Simulation summary

Q: What does r2SCAN give for Zr4InGeC2 (P-6m2, #187)?
A: The ε_2^inter(0.5 eV) is 28, the ε_2^inter(0.75 eV) is 27, the ε_2^inter(1 eV) is 35, the ε_2^inter(1.25 eV) is 27, the ε_2^inter(1.5 eV) is 22 and the ε_2^inter(2 eV) is 18.

Q: What does r2SCAN give for Sc6PtGa5 (Cmmm)?
A: The ε_2^inter(0.5 eV) is 55, the ε_2^inter(0.75 eV) is 43, the ε_2^inter(1 eV) is 34, the ε_2^inter(1.25 eV) is 35, the ε_2^inter(1.5 eV) is 29 and the ε_2^inter(2 eV) is 21.

Task: estimate the r2SCAN result for La3Zn4In7 (C2/m).
Answer: reflectance at 450 nm 59 %, reflectance at 550 nm 60 %, reflectance at 633 nm 63 % and reflectance at 650 nm 63 %

Task: estimate the r²SCAN+U shifted to the HSE06 gap result for Sr2FeO3 (Immm, #71).
Answer: long-wavelength index of refraction 2.02, clamped-ion dielectric permittivity ε(∞) 4.08, refractive index n (λ = 589 nm) 2.11, birefringence in the long-wavelength limit 0.122, birefringence Δn at 589 nm 0.200 and energy at which direct absorption first reaches 1 per micrometre 3.15 eV

Task: estimate the r2SCAN result for Y4InCBi (Cmcm).
Answer: minimum Y–C interatomic distance 2.41 Å, minimum Y–In interatomic distance 3.21 Å and minimum Y–Bi interatomic distance 3.23 Å

Task: estimate the r2SCAN result for Ho3Rh3Ga8 (Immm, #71).
Answer: ε′(633 nm) 2.5 and Im(ε) at 633 nm 22

Task: estimate the r2SCAN result for Ni3Ga (Pm-3m, #221).
Answer: nickel 3d density of states at the Fermi energy per eV per nickel atom 0.55, gallium 4s density of states at the Fermi energy per eV per gallium atom 0.12 and gallium 4p density of states at the Fermi energy per eV per gallium atom 0.14

Q: What does r²SCAN+U give for CuFeP2O7 (P1, #1)?
A: The V_zz(Cu) is -12.5 ×10²¹ V/m², the η_Q(Cu) is 0.55, the size of the Cu NMR quadrupolar coupling C_Q is 66.7 MHz, the position of the highest-frequency peak in the copper NQR spectrum is 35.0 MHz, the V_zz(Fe) is 10.5 ×10²¹ V/m² and the η_Q(Fe) is 0.82.

Q: What does r2SCAN give for Sc2MgHf (R3m)?
A: The unsigned on-site spin magnetic moment (Sc, w/ SOC) is 0.27 μB.

Task: estimate the r2SCAN result for Na3CrNp2S6 (C2/m, #12).
Answer: CBM effective mass 2.00 m0

Q: What does HSE06 give for K5AgO2Se (P4/mmm, #123)?
A: The computed E_g is 2.83 eV.

Q: What does r2SCAN give for SrCdAsH (P63mc, #186)?
A: The CBM effective mass is 0.18 m0.

Q: What does r2SCAN give for Y2Mn2Ge2C (C2/m, #12) (remark: metallic, and in good metals electrons carry most of the heat)?
A: The B/G is 1.59, the longitudinal sound velocity is 5.35 km s⁻¹, the shear wave velocity is 3.13 km s⁻¹, the average sound velocity is 3.47 km s⁻¹, the characteristic Debye temperature Θ is 400 K and the minimum lattice thermal conductivity is 0.97 W m-1 K-1.

Task: estimate the r²SCAN+rVV10 shifted to the HSE06 gap result for K4Y3ScSe8 (R-3m, #166).
Answer: long-wavelength index of refraction 2.30, clamped-ion dielectric permittivity ε(∞) 5.28, refractive index n (λ = 589 nm) 2.46, birefringence in the long-wavelength limit 0.129, birefringence Δn at 589 nm 0.184 and energy at which direct absorption first reaches 1 per micrometre 3.11 eV

Q: What does r²SCAN+U give for CuNi2(PO4)2 (P-1, #2)?
A: The volume per atom is 10.9 Å³/atom.

Task: estimate the r²SCAN+rVV10 result for C26H32N10NiS2 (P-1, #2).
Answer: volume per atom 9.9 Å³/atom